Computed values

Crystal, Symmetry, System, Theory, Density of states N(E) averaged over approximately E_F ± 0.2 eV [states/eV per atom]
Ba2Pt, R-3m, "(11-20) surface, 13.5 Å film", r2SCAN meta-GGA, 0.605